Computed values

- TiHf2ZrO8 [#2]: DFT-PBE energy of mixing from ZrTi3O8 and ZrHf3O8 in the C2/m structure 12.16 meV/atom